DFT (PBEsol) gives CoPt<sub>6</sub>Al in P4/mmm a D(E) averaged from about 0.4 eV below to about 0.4 eV above E<sub>F</sub> of 1.006 states/eV per atom and a largest atomic spin magnetic moment of 2.043 μ_B.

DFT (PBEsol) predicts that stannite Cu<sub>2</sub>HgSnS<sub>4</sub> (at 6 gigapascals) has an optical reflectance for 589 nm light of 28.78 %, a refractive index at a wavelength of 589 nm of 2.946, an optical constant k at λ = 589 nm of 0.988, a refractive index at a wavelength of 193 nm of 2.134 and an optical constant k at λ = 193 nm of 1.915.